Relaxed structures from a DFT study of Cu on Al's site at the Al core of the 30° Shockley partial in AlAs (F-43m)

They can include metastable forms and reference structures, such as a clean host or a free molecule. Learned potentials proposed many of the starting structures, and made any amorphous part.

The defect in the dipole's cell (Al287As288Cu, charge +3, net moment 1 μB), relaxed in r2SCAN:
576
Lattice="21.4726 -19.6914 0.9582 20.3661 19.6914 -0.876 0 0 16.0645" pbc="T T T"
As 12.511 9.415 -0.368
Al 14.844 10.232 -0.262
Al 28.768 10.228 -0.312
As 14.867 12.708 -0.256
As 17.214 6.143 -0.197
As 24.18 6.134 -0.153
Al 19.536 6.954 -0.16
Al 26.481 6.965 -0.206
As 19.51 9.412 -0.188
As 26.46 9.412 -0.226
Al 21.829 10.225 -0.18
As 21.832 12.683 -0.158
Al 17.206 13.511 -0.176
Al 24.146 13.499 -0.184
As 21.937 2.855 -0.063
Al 17.283 3.688 -0.122
Al 24.236 3.681 -0.08
As 17.266 15.977 -0.107
As 24.169 15.957 -0.117
Al 19.607 16.807 -0.072
As 12.996 -0.463 0.131
As 19.768 -0.416 0.071
As 26.698 -0.429 0.118
Al 15.241 0.415 0.051
Al 22.074 0.402 0.07
Al 28.956 0.449 0.081
As 17.593 -3.689 0.207
As 24.58 -3.698 0.225
Al 19.902 -2.871 0.182
Al 13.017 -2.925 0.281
Al 26.897 -2.883 0.27
As 29.336 -6.963 0.402
As 31.683 -3.617 0.409
Al 10.744 -6.31 0.459
Al 31.662 -6.119 0.494
As 10.78 -3.9 0.466
As 8.404 -7.024 0.589
Al 6.104 -2.905 0.701
Al 34.046 -2.89 0.754
As 6.148 -0.433 0.839
Al 3.911 0.442 0.937
As 34.304 -0.413 1.014
As 41.249 -0.418 1.026
Al 38.953 0.423 1.062
As 4.239 2.883 1.191
Al 6.6 3.681 1.266
Al 34.598 3.784 1.406
As 6.654 6.142 1.373
Al 32.228 0.663 1.473
As 34.594 6.216 1.483
As 32.272 3.038 1.644
Al 9 6.923 1.56
Al 11.343 10.246 1.62
As 11.441 2.815 1.668
As 13.705 6.137 1.717
Al 29.947 7.004 1.672
As 29.943 9.444 1.681
As 9.596 -0.618 1.751
Al 13.763 3.676 1.794
As 27.652 6.163 1.8
Al 16.034 6.955 1.795
As 16.017 9.419 1.759
As 22.988 9.407 1.827
Al 18.346 10.229 1.815
Al 25.3 10.224 1.79
As 18.361 12.692 1.833
As 25.297 12.677 1.81
As 18.456 2.862 1.911
As 25.402 2.86 1.94
Al 20.768 3.68 1.932
Al 27.677 3.718 1.866
As 20.703 6.135 1.858
Al 23.015 6.953 1.852
Al 20.687 13.508 1.857
As 20.738 15.97 1.928
Al 23.061 16.803 1.916
Al 21.088 -15.981 2.141
As 16.311 -0.415 2.114
As 23.25 -0.425 2.096
As 30.194 -0.409 2.134
Al 11.787 0.4 2.057
Al 18.614 0.41 2.078
Al 25.538 0.41 2.099
As 18.763 -16.813 2.166
As 21.147 -13.523 2.231
Al 23.474 -12.706 2.247
As 21.081 -3.692 2.198
Al 16.441 -2.871 2.217
Al 23.394 -2.88 2.214
Al 16.546 -12.673 2.283
As 16.535 -10.227 2.32
As 23.493 -10.245 2.283
Al 18.852 -9.414 2.279
Al 25.821 -9.436 2.333
As 18.824 -6.96 2.27
As 25.815 -6.97 2.313
Al 14.183 -6.164 2.347
Al 21.141 -6.148 2.259
As 14.142 -3.707 2.309
As 28.11 -3.688 2.31
Al 28.142 -6.161 2.388
Al 9.565 -3.019 2.391
Al 30.44 -2.879 2.367
As 30.493 -10.287 2.479
Al 11.894 -9.446 2.456
As 11.882 -7.004 2.491
As 32.834 -6.958 2.53
Al 7.24 -6.211 2.608
Al 35.177 -6.174 2.706
As 7.255 -3.762 2.659
Al 7.499 0.41 2.728
As 35.229 -3.696 2.768
Al 37.588 -2.891 2.863
As 2.835 -0.424 2.951
As 37.761 -0.422 3.048
Al 0.548 0.422 2.99
Al 35.501 0.475 3.06
As 7.82 2.819 3.26
As 35.679 2.909 3.395
Al 33.444 7.007 3.518
Al 10.19 3.584 3.609
As 10.181 6.069 3.598
Al 31.083 3.798 3.678
As 31.122 6.222 3.667
Al 12.509 6.93 3.703
As 12.511 9.41 3.65
Al 28.777 10.243 3.703
As 14.943 2.856 3.843
As 17.207 6.137 3.82
Al 26.485 6.973 3.812
As 19.51 9.412 3.828
As 26.468 9.422 3.79
Al 14.844 10.225 3.757
Al 21.83 10.229 3.837
As 14.867 12.698 3.766
Al 17.203 13.505 3.841
Al 24.161 13.511 3.832
As 28.843 2.896 3.882
Al 17.271 3.677 3.898
Al 24.24 3.688 3.938
As 24.185 6.14 3.864
Al 19.531 6.952 3.857
As 21.843 12.69 3.857
As 17.258 15.971 3.91
As 24.216 15.974 3.897
Al 19.595 16.801 3.944
As 21.943 2.859 3.953
As 22.225 -16.811 4.142
As 19.799 -0.419 4.085
As 26.734 -0.428 4.124
Al 15.086 0.408 4.088
Al 22.093 0.407 4.089
Al 28.996 0.464 4.107
Al 17.639 -15.965 4.188
Al 24.56 -15.984 4.163
Al 19.999 -12.693 4.247
As 17.61 -3.695 4.222
As 24.582 -3.696 4.242
Al 19.915 -2.873 4.198
As 12.749 -0.431 4.194
As 17.677 -13.512 4.278
As 24.627 -13.526 4.258
Al 26.962 -12.717 4.33
As 20.006 -10.236 4.285
Al 15.38 -9.422 4.341
Al 22.329 -9.423 4.288
As 15.356 -6.973 4.339
As 22.31 -6.964 4.275
Al 24.633 -6.158 4.307
Al 17.665 -6.149 4.28
Al 12.959 -2.884 4.301
Al 26.901 -2.888 4.289
As 13.071 -10.252 4.43
As 26.992 -10.251 4.354
As 29.335 -6.965 4.419
As 31.685 -3.628 4.431
Al 29.327 -9.447 4.464
Al 10.689 -6.147 4.483
Al 31.664 -6.13 4.513
As 10.646 -3.66 4.496
As 8.397 -6.999 4.605
Al 6.176 -2.904 4.713
Al 34.05 -2.902 4.774
As 6.432 -0.438 4.807
Al 4.093 0.411 4.923
As 34.302 -0.418 5.04
As 41.205 -0.424 5.046
Al 38.924 0.428 5.082
As 4.268 2.867 5.197
Al 6.618 3.67 5.265
Al 34.605 3.795 5.441
As 6.663 6.135 5.378
As 34.597 6.223 5.512
Al 32.258 0.665 5.616
Al 9.004 6.923 5.57
Al 11.344 10.245 5.637
As 11.398 2.785 5.709
As 32.28 3.043 5.679
As 13.693 6.118 5.739
Al 29.948 7.008 5.693
As 29.943 9.445 5.695
Al 13.74 3.651 5.82
As 27.655 6.161 5.815
Al 16.026 6.944 5.813
As 16.014 9.41 5.778
As 22.987 9.407 5.843
Al 18.344 10.224 5.831
Al 25.298 10.222 5.806
As 18.362 12.688 5.848
As 25.292 12.672 5.83
As 18.46 2.863 5.923
Al 20.77 3.681 5.946
Al 27.681 3.716 5.891
As 20.703 6.136 5.873
Al 23.014 6.953 5.868
Al 20.688 13.508 5.87
As 20.742 15.97 5.936
Al 23.065 16.808 5.918
As 25.406 2.858 5.955
As 16.328 -0.421 6.068
As 23.264 -0.422 6.115
Al 18.622 0.41 6.063
Al 25.559 0.409 6.115
As 18.755 -16.81 6.181
Al 21.082 -15.977 6.157
As 21.143 -13.52 6.247
As 21.083 -3.69 6.22
Al 16.44 -2.875 6.217
Al 23.397 -2.878 6.233
As 30.2 -0.413 6.161
Al 16.55 -12.669 6.304
Al 23.469 -12.699 6.264
As 16.536 -10.223 6.343
As 23.492 -10.24 6.299
Al 18.854 -9.412 6.299
As 18.825 -6.958 6.292
As 25.815 -6.968 6.33
Al 14.187 -6.168 6.346
Al 21.142 -6.147 6.279
As 14.143 -3.714 6.286
As 28.112 -3.689 6.329
Al 11.66 0.387 6.276
Al 11.896 -9.45 6.438
Al 25.821 -9.434 6.352
As 11.884 -7.009 6.436
Al 28.143 -6.163 6.406
Al 30.442 -2.889 6.393
As 30.495 -10.287 6.494
As 32.835 -6.959 6.55
Al 7.236 -6.223 6.638
Al 9.538 -3.016 6.629
Al 35.177 -6.176 6.725
As 7.233 -3.778 6.714
As 35.229 -3.697 6.79
Al 37.589 -2.894 6.884
As 2.863 -0.416 6.896
Al 7.369 0.435 6.95
Al 0.569 0.423 6.961
As 37.761 -0.425 7.075
Al 35.504 0.475 7.101
As 9.541 -0.61 7.253
As 7.782 2.854 7.297
As 35.683 2.907 7.42
Al 33.438 7.03 7.543
Al 10.167 3.603 7.639
As 10.173 6.083 7.616
Al 31.088 3.801 7.721
As 31.123 6.227 7.689
Al 12.506 6.935 7.721
As 12.51 9.415 7.668
Al 28.77 10.225 7.721
As 17.213 6.143 7.836
Al 26.482 6.964 7.828
As 19.509 9.412 7.844
As 26.461 9.411 7.806
Al 14.845 10.228 7.775
As 14.869 12.701 7.784
Al 24.146 13.5 7.849
As 14.966 2.857 7.856
As 28.848 2.895 7.903
Al 17.282 3.688 7.911
As 24.181 6.135 7.879
Al 19.535 6.955 7.872
Al 21.828 10.226 7.853
As 21.832 12.684 7.874
Al 17.208 13.507 7.857
As 17.27 15.973 7.926
As 24.169 15.957 7.916
As 21.939 2.856 7.968
Al 24.237 3.682 7.955
Al 19.61 16.805 7.958
As 22.232 -16.811 8.149
As 19.771 -0.414 8.103
As 26.743 -0.426 8.142
Al 15.239 0.415 8.084
Al 22.078 0.403 8.102
Al 29.006 0.463 8.145
Al 17.642 -15.965 8.21
Al 24.569 -15.986 8.167
As 17.594 -3.687 8.239
Al 19.904 -2.869 8.214
As 12.995 -0.463 8.164
As 17.679 -13.512 8.297
As 24.631 -13.527 8.265
Al 20.001 -12.693 8.265
Al 26.968 -12.726 8.34
As 20.009 -10.237 8.302
Al 22.331 -9.423 8.306
As 22.313 -6.964 8.292
Al 24.635 -6.156 8.324
Al 17.656 -6.143 8.297
As 24.586 -3.694 8.258
Al 13.017 -2.926 8.313
Al 26.905 -2.885 8.31
As 26.994 -10.257 8.368
As 13.053 -10.219 8.449
Al 15.372 -9.412 8.36
As 15.342 -6.961 8.358
As 29.335 -6.966 8.438
Al 29.327 -9.449 8.48
Al 10.745 -6.31 8.492
Al 31.663 -6.127 8.532
As 10.78 -3.901 8.499
As 31.685 -3.625 8.456
As 8.405 -7.026 8.621
Al 6.104 -2.905 8.733
Al 34.052 -2.897 8.796
As 6.148 -0.433 8.87
As 41.263 -0.42 9.05
Al 3.911 0.442 8.968
As 34.299 -0.418 9.068
Al 38.973 0.425 9.089
As 4.239 2.884 9.222
Al 6.601 3.681 9.298
As 6.654 6.143 9.406
Al 34.604 3.788 9.469
As 34.598 6.219 9.524
Al 9 6.924 9.594
As 11.441 2.815 9.701
As 32.281 3.043 9.715
Al 29.947 7.003 9.718
As 29.943 9.443 9.718
Al 11.343 10.251 9.656
As 9.596 -0.618 9.784
Al 32.285 0.663 9.767
Al 13.763 3.676 9.826
As 13.705 6.137 9.751
As 27.653 6.16 9.831
Al 16.035 6.954 9.829
As 16.018 9.418 9.795
Al 18.346 10.229 9.849
Al 25.299 10.224 9.822
As 25.296 12.677 9.842
As 18.456 2.862 9.942
Al 27.682 3.714 9.914
As 20.703 6.135 9.89
Al 23.015 6.953 9.885
As 22.988 9.408 9.859
As 18.362 12.692 9.868
Al 20.687 13.509 9.89
Al 23.061 16.803 9.949
As 25.405 2.858 9.969
Al 20.769 3.68 9.963
As 20.738 15.97 9.961
As 16.311 -0.415 10.146
As 23.264 -0.423 10.121
Al 11.786 0.401 10.09
Al 18.614 0.41 10.109
Al 25.559 0.408 10.129
As 18.766 -16.81 10.197
Al 21.091 -15.979 10.171
As 21.083 -3.69 10.23
Al 16.441 -2.871 10.25
Al 23.396 -2.878 10.247
As 30.193 -0.405 10.195
As 21.148 -13.522 10.263
Al 16.549 -12.671 10.321
Al 23.475 -12.705 10.28
As 23.494 -10.244 10.315
Al 18.854 -9.412 10.312
As 18.826 -6.959 10.302
As 25.816 -6.968 10.346
Al 21.142 -6.146 10.292
As 14.142 -3.707 10.341
As 28.112 -3.685 10.348
As 16.537 -10.224 10.354
Al 25.822 -9.434 10.366
Al 14.183 -6.164 10.38
Al 28.143 -6.158 10.423
Al 9.564 -3.019 10.423
Al 30.443 -2.875 10.419
As 30.494 -10.285 10.513
Al 11.894 -9.446 10.492
As 11.882 -7.004 10.524
As 32.833 -6.952 10.571
Al 7.24 -6.211 10.639
Al 35.176 -6.168 10.742
As 7.254 -3.761 10.691
As 35.231 -3.691 10.808
Al 7.497 0.411 10.761
Al 37.593 -2.89 10.895
As 2.837 -0.424 10.982
Al 0.551 0.423 11.022
As 37.809 -0.428 11.067
Al 35.552 0.449 11.119
As 7.819 2.82 11.293
As 35.694 2.897 11.438
Al 10.189 3.585 11.642
As 10.181 6.07 11.63
Al 33.438 7 11.561
As 31.12 6.214 11.71
Al 12.51 6.932 11.736
As 12.511 9.412 11.683
Al 28.774 10.246 11.735
Al 31.1 3.778 11.774
Al 26.486 6.971 11.844
As 26.467 9.421 11.822
Al 14.844 10.229 11.791
As 14.867 12.702 11.8
As 14.944 2.855 11.875
As 28.844 2.891 11.916
Al 17.272 3.677 11.93
As 17.208 6.136 11.853
As 24.185 6.138 11.894
Al 19.532 6.952 11.889
As 19.511 9.412 11.861
Al 21.831 10.229 11.869
As 21.843 12.691 11.89
Al 17.203 13.508 11.875
Al 24.161 13.511 11.864
As 17.258 15.972 11.945
As 24.215 15.975 11.93
As 21.944 2.858 11.983
Al 24.241 3.685 11.969
Al 19.595 16.802 11.978
As 19.801 -0.419 12.114
Al 15.086 0.408 12.12
Al 22.096 0.405 12.114
As 22.227 -16.81 12.173
Al 17.641 -15.966 12.225
Al 24.561 -15.983 12.195
Al 19.915 -2.874 12.23
As 12.749 -0.431 12.226
As 26.738 -0.419 12.155
Al 29.016 0.46 12.201
As 17.681 -13.512 12.312
As 24.629 -13.524 12.29
Al 20.001 -12.692 12.281
As 20.007 -10.236 12.317
Al 22.33 -9.422 12.32
As 22.311 -6.963 12.308
Al 17.665 -6.15 12.312
Al 24.634 -6.155 12.34
As 17.61 -3.696 12.254
As 24.582 -3.694 12.274
Al 12.959 -2.884 12.333
Al 26.9 -2.874 12.325
Al 26.964 -12.714 12.362
As 26.995 -10.247 12.386
Al 15.379 -9.425 12.375
As 15.355 -6.975 12.371
As 13.07 -10.256 12.465
Al 29.329 -9.439 12.497
As 29.34 -6.955 12.453
Al 10.689 -6.147 12.515
As 10.646 -3.66 12.528
As 31.692 -3.597 12.479
As 8.396 -6.997 12.637
Al 31.664 -6.101 12.551
Al 6.175 -2.903 12.745
Al 34.055 -2.818 12.795
As 6.43 -0.437 12.84
As 34.298 -0.344 13.036
Al 4.09 0.411 12.958
As 41.215 -0.425 13.08
Al 38.935 0.424 13.121
As 4.267 2.867 13.23
Al 6.617 3.671 13.298
As 6.663 6.136 13.41
Al 34.557 3.746 13.478
As 34.587 6.194 13.545
Cu 32.266 0.556 13.646
Al 9.005 6.925 13.602
As 11.398 2.786 13.741
As 32.273 2.921 13.712
Al 29.944 7.012 13.724
As 29.94 9.45 13.727
Al 11.345 10.252 13.668
As 13.694 6.118 13.77
As 27.652 6.16 13.847
Al 16.027 6.945 13.845
As 16.015 9.411 13.809
Al 25.298 10.221 13.838
Al 13.74 3.651 13.852
Al 27.681 3.712 13.921
As 20.704 6.135 13.905
Al 23.015 6.952 13.899
As 22.987 9.406 13.875
Al 18.344 10.226 13.864
As 18.362 12.69 13.882
As 25.291 12.672 13.862
Al 20.688 13.509 13.903
As 18.46 2.862 13.955
As 25.402 2.858 13.987
Al 20.771 3.68 13.976
As 20.741 15.971 13.97
Al 23.064 16.808 13.952
As 16.329 -0.422 14.099
As 23.253 -0.424 14.145
Al 18.624 0.409 14.093
Al 25.547 0.406 14.138
As 18.762 -16.811 14.215
Al 21.084 -15.977 14.191
Al 16.44 -2.876 14.249
As 30.215 -0.324 14.228
As 21.147 -13.52 14.28
Al 16.541 -12.686 14.337
Al 23.472 -12.697 14.297
As 23.495 -10.237 14.331
Al 18.85 -9.418 14.331
As 18.822 -6.963 14.324
Al 21.14 -6.15 14.311
As 14.143 -3.715 14.318
As 21.08 -3.693 14.252
Al 23.393 -2.88 14.263
Al 11.661 0.387 14.308
As 16.531 -10.234 14.376
Al 25.824 -9.429 14.384
As 25.82 -6.961 14.362
Al 14.187 -6.169 14.379
Al 28.149 -6.146 14.437
As 28.121 -3.667 14.36
Al 30.443 -2.798 14.424
As 30.496 -10.284 14.525
Al 11.894 -9.45 14.471
As 11.884 -7.009 14.469
As 32.835 -6.951 14.579
Al 7.235 -6.221 14.67
Al 35.173 -6.155 14.75
As 7.232 -3.776 14.746
Al 9.538 -3.015 14.661
As 35.224 -3.672 14.808
Al 37.586 -2.879 14.915
As 2.86 -0.416 14.933
Al 0.564 0.422 15
Al 7.368 0.435 14.982
As 37.762 -0.417 15.109
Al 35.486 0.459 15.072
As 9.541 -0.61 15.285
As 7.782 2.855 15.329
As 35.69 2.891 15.445
As 10.173 6.083 15.648
Al 33.431 7.022 15.565
Al 10.167 3.603 15.671
Al 31.097 3.779 15.688
As 31.118 6.218 15.71
Al 12.507 6.935 15.751
As 14.966 2.857 15.888
As 28.843 2.895 15.936
As 22.232 -16.812 16.184
Al 17.637 -15.971 16.239
Al 24.568 -15.986 16.201
As 17.68 -13.517 16.329
As 24.631 -13.527 16.298
Al 20 -12.695 16.297
As 20.008 -10.239 16.334
Al 22.33 -9.425 16.338
As 22.311 -6.966 16.324
Al 17.654 -6.145 16.33
Al 26.968 -12.725 16.372
As 26.995 -10.255 16.4
Al 15.369 -9.416 16.391
As 15.341 -6.964 16.39
Al 24.633 -6.158 16.356
As 13.051 -10.224 16.479
Al 29.328 -9.446 16.511
